An Au interstitial in Ge<sub>4</sub>SeS<sub>3</sub> [P-1] (alloy with ordered site occupancies) was studied in hybrid DFT (HSE06), where its distance from the Au atom to its nearest neighbour, S (charge +1) equals 2.33 Å and its distance from the Au atom to its nearest neighbour, Ge (charge -1) equals 2.40 Å.
the gas-phase abstraction reaction of SiBr<sub>4</sub> with GeH<sub>3</sub> to give SiBr<sub>3</sub> and GeH<sub>3</sub>Br was studied in PW6B95-D3(BJ)//ωB97X-D3(BJ) (remark: the same calculation in ωB97M-V missed its lab check on activation energies), where its activation enthalpy at 298 K (from separated reactants, doublet path) equals 26.1 kJ/mol.
An O atom (bonded to 4 Zn; 2.62 Å from the defect) at an O vacancy holding two H (charge 0; as two H on metals; the missing O was bonded to 1 In and 3 Zn; nearest metals Zn at 1.8 Å, In at 1.8 Å, Zn at 2.2 Å, Zn at 2.7 Å and In at 3.2 Å) in In-Zn-O in the amorphous phase (In:Zn at. ratio 1:2) was studied in DFT (r2SCAN) (remark: such values missed their lab check; a learned potential made the glass), where its quadrupole coupling C_Q of ¹⁷O equals -1.70 MHz and its field-gradient asymmetry η equals 0.45.
Within optB88-vdW//rev-vdW-DF2, Hf(CH3O)(MeCp)2(CH3) adsorbed on Hf/N-terminated HfN(100) (remark: the same calculation in rev-vdW-DF2 missed its lab check on binding energies) is found to have a harmonic free energy of adsorption at 10 Pa (200 °C) of -1.01 eV, a harmonic free energy of adsorption at 10 Pa (300 °C) of -0.69 eV and a harmonic free energy of adsorption at 10 Pa (400 °C) of -0.37 eV.
the reaction Ru(Me-amd)2(CO)2* → Ru(CH3NC(CH3)NCH2)(Me-amd)(CO)2* + H* on Ru(0001) precovered with 1.9 Me-amd per nm² (1.59 nm² cell, Me-amd: N,N'-dimethylacetamidinate) was studied in optB88-vdW//rev-vdW-DF2 (remark: the same calculation in rev-vdW-DF2 missed its lab check on clean surfaces' barriers; the clean surface was searched harder than the layer), where its energy of the transition state less that on the clean surface, both relative to the gas equals 1.03 eV.
Within r2SCAN on r2SCAN+rVV10 geometries, the reaction Al-O + CH3OH → Al-OCH3 + H-O of one molecule with one Al-O bond in LaAlO<sub>3</sub> in non-crystalline form (one representative bond, r = 1.81 Å, attacked atom Al (neighbors O ×4), leaving atom O (neighbors Al ×2, La ×2, angles to the bond 94°/97°/158°)) (remark: not checked against measurements; a learned potential made the glass; other bonds change too; the search is unsure in glasses with a metal) is found to have an energy of the molecule beside the bond before it reacts (relative to the free gas and the empty glass) of 2.36 eV.
Within ωB97X-D3(BJ), the transition state of the gas-phase silylation WBr5 + SiH2Cl2 → W(SiHCl2)Br4 + HBr (doublet path) is found to have a magnitude of the imaginary frequency of 199 cm-1, a total Hirshfeld charge on the first reactant's atoms of 0.02 e and a net spin population on the first reactant's atoms of 1.03.
Within PBEsol on r2SCAN geometries, an extra Ni atom in borophosphosilicate glass with 3 B and 2 P per 14 Si (average of the lowest-energy sites of the cells) (remark: not checked against measurements; the glass is a bond-switching model) is found to have a transition level above valence band (+2/+1) of 0.63 eV.
Within HSE06 on r2SCAN+rVV10 geometries, ZrO<sub>2</sub> with the monoclinic P21/c structure, Nd acceptors on 6.25% of the cation sublattice, O-site vacancies (1.56%) providing charge compensation (coherent with the (001) plane of the polar phase at 0% biaxial strain, in its own most stable orientation, one SQS supercell (Zr<sub>30</sub>Nd<sub>2</sub>O<sub>63</sub>)) (remark: not checked against measurements; 4f levels left out) is found to have a highest filled level relative to the polar Pca21 film's (aligned at the anions) of -0.09 eV and a lowest empty level relative to the polar Pca21 film's (aligned at the anions) of 0.08 eV.
Within RPBE, an adsorbed Pd monomer on the clean (001) surface of beta-Mo<sub>2</sub>N (remark: the same calculation in r2SCAN+rVV10 missed its lab check on metal adatoms) is found to have an adsorption energy from the free atom (negative if bound) of -3.332 eV.
An O atom (bonded to 3 In; 3.44 Å from the defect) at an O vacancy (charge 0; the missing O was bonded to 1 In and 2 Ga; nearest metals In at 1.3 Å, Ga at 1.6 Å, In at 3.5 Å, Ga at 3.5 Å and Ga at 3.5 Å) in amorphous In-Ga oxide (In:Ga = 1:1) was studied in HSE06 on r2SCAN geometries (remark: such values missed their lab check; a learned potential made the glass; includes a lasting rearrangement of the glass), where its quadrupole coupling C_Q of ¹⁷O equals 5.46 MHz.
Within optB88-vdW//rev-vdW-DF2, adsorbed HF on Al/Ru-terminated RuAl(110) (remark: the same calculation in rev-vdW-DF2 missed its lab check on binding energies) is found to have a harmonic free energy of adsorption at 10 Pa (200 °C) of 0.65 eV, a harmonic free energy of adsorption at 10 Pa (300 °C) of 0.84 eV and a harmonic free energy of adsorption at 10 Pa (400 °C) of 1.03 eV.
Within r2SCAN on HSE06 geometries, a defect pair of substitutional As on the Si site and substitutional Mg on the Si site in 4H-SiC (4H polytype, charge 0, spin 1/2, on the quasi-cubic site of Si and the quasi-cubic site of Si, about C1 symmetry, nucleus: Si with 4 C at 1.85 to 1.89 Å, 1.85 Å from the atom with the most spin, the higher in isotropic coupling's size of 2 such) is found to have a net spin on the atom (in its Voronoi cell) of -0.001 electrons.
A Ga atom (bonded to 5 O; to 4 O without the defect; 3.94 Å from the defect) at interstitial H (charge +1; as a hydroxyl; nearest metals Ga at 2.4 Å, Zn at 2.4 Å, Ga at 2.6 Å, Ga at 3.1 Å and Ga at 3.3 Å) in Ga-Zn-O in the amorphous phase (Ga:Zn at. ratio 2:1) was studied in DFT (r2SCAN) (remark: not checked against measurements; a learned potential made the glass; without the cell's charged background, about 0.2 eV higher per unit of positive charge; with the core hole its sign may differ), where its initial-state Ga 1s binding-energy shift (relative to its element's mean in the defect-free film) equals 0.16 eV and its initial-state Ga 1s binding-energy shift (relative to the same atom without the defect) equals 0.03 eV.
Within DFT (r2SCAN), an O atom (bonded to 2 Ga and 1 Zn; 2.02 Å from the defect) at interstitial H (charge +1; as a hydroxyl; nearest metals Ga at 2.6 Å, In at 2.7 Å, In at 2.7 Å, Zn at 3.2 Å and Ga at 3.2 Å) in amorphous oxide with a metal composition of In:Ga:Zn = 2:3:1 (remark: such values missed their lab check; a learned potential made the glass; includes a lasting rearrangement of the glass) is found to have a quadrupole coupling C_Q of ¹⁷O of 3.77 MHz and a field-gradient asymmetry η of 0.73.
Within ωB97M-V/SMD//B3LYP-D4, the second transition state in the aqueous cleavage of the Sn-O bond of Sn(OH)3-OGa(OH)2(H2O) (a cluster model of an oxide of In, Ga, Zn or Sn, such as IGZO or ITO) by H3PO4 (3 further explicit waters, etchant at 1 mol/L, a path on which the metal first binds the new group; at this point: Sn-O breaks and 2 H transfers) is found to have a Sn-O Wiberg bond order (bond to the leaving group) of 0.20, an intrinsic atomic orbital charge on the central Sn of 1.96 e and an intrinsic atomic orbital charge on the leaving O of -0.74 e.
a missing Si atom close to the Al<sub>2</sub>O<sub>3</sub>/Si(001) heterointerface (0.2 Å into the Si from interface 1, the upper (001) face of Si against Al2O3, at a site bonded to 2 O + 2 Si) was studied in HISS (remark: one site in one model; includes a wider rearrangement of the stack; the carrier is trapped on other atoms nearby; its rebonding leaves an atom further out short of a bond; not converged with the cell's size; the same calculation in HSE06 missed its lab check), where its effective correlation energy U (charge -1) equals -0.23 eV.
Within RPBE on rescaled rev-vdW-DF2 geometries, S in place of one Sc atom 2.6 Å below the Sc-terminated ScSi(010) surface (axes c < a < b, S relaxes off the site) (remark: the same calculation in rev-vdW-DF2 missed its lab check on pure metals; run without spin, though it may be magnetic) is found to have a substitution energy (S taken from gaseous H2S minus H2, Sc returned to solid Sc) of 2.62 eV and a segregation energy (from the like site 4.8 Å deep, negative if this site is favored) of -0.04 eV.
Within DFT (r2SCAN), a Ga atom (bonded to 4 O; to 5 O without the defect; 3.68 Å from the defect) at interstitial H (charge -1; as H on metal; nearest metals Ga at 1.6 Å, In at 2.5 Å, Ga at 2.7 Å, Ga at 2.8 Å and In at 3.5 Å) in amorphous In-Ga oxide (In:Ga = 1:2) (remark: not checked against measurements; a learned potential made the glass; usually not the lowest form at this charge; includes a lasting rearrangement of the glass; without the cell's charged background, about 0.2 eV higher per unit of positive charge; with the core hole its sign may differ) is found to have an initial-state Ga 1s binding-energy shift (relative to its element's mean in the defect-free film) of 0.09 eV and an initial-state Ga 1s binding-energy shift (relative to the same atom without the defect) of -0.07 eV.
Within PW6B95-D3(BJ)//ωB97X-D3(BJ), the gas-phase addition of H<sub>2</sub>S to RuO<sub>4</sub> to form RuO<sub>3</sub>(OH)(SH) (remark: not checked against measurements; a species has a lower, rearranged form; a ground state's spin is unsure) is found to have a reaction enthalpy at 298 K of 48.1 kJ/mol.
interstitial H near the pseudomorphic Al<sub>0.5</sub>Ga<sub>0.5</sub>N/GaN(0001) interface (d = 6.3 Å from interface 1 into Al<sub>0.5</sub>Ga<sub>0.5</sub>N, the Ga face (0001) of GaN against Al<sub>0.5</sub>Ga<sub>0.5</sub>N, Ga_1N_1 bonding for q = +1, Al_1Ga_2 bonding for q = -1) was studied in hybrid DFT (HSE06) (remark: one site in one model; its depth differs with its charge; this method missed its lab check), where its transition level above valence band of GaN (+1/-1) equals 2.88 eV, its transition level below conduction band of GaN (+1/-1) equals 0.33 eV, its transition level above valence band of Al0.5Ga0.5N (+1/-1) equals 3.11 eV and its transition level below conduction band of Al0.5Ga0.5N (+1/-1) equals 1.04 eV.
Within DFT (PBEsol), Ag substituting for Ni at the Σ3 (111)[1-10] symmetric tilt grain boundary in CsCl-type NiAl (one solute atom per 0.57 nm²) (remark: not checked against measurements) is found to have a segregation energy from a substitutional site in bulk NiAl (negative if bound) (most stable site) of -0.28 eV.
Within RPBE//rev-vdW-DF2, CH<sub>3</sub>CH<sub>2</sub>I* dissociation into CH<sub>3</sub>CHI* + H* on the Rh(111) surface at an acac coverage of 1.9 nm⁻² (1.57 nm² cell, acac: acetylacetonate) (remark: the clean surface's cell may differ in width; the clean surface's value is doubtful) is found to have an energy of the transition state less that on the clean surface, both relative to the gas of 0.95 eV.
a Ge dangling bond (backed by two Si and one Ge) with added F near the interface of SiO2 on relaxed Si0.75Ge0.25(001) (0.9 Å into the Si0.75Ge0.25 from interface 1) was studied in hybrid DFT (HSE06) (remark: one site in one model; the passivant doesn't stay bonded at the defect; the defect moves or rebonds away from this site), where its net spin moment (charge state -2) equals 0.00 μB, its length of the F atom's shortest bond, to Si (charge state -2) equals 1.651 Å and its intrinsic atomic orbital (IAO) charge of the F atom (charge state -2) equals -0.57 e.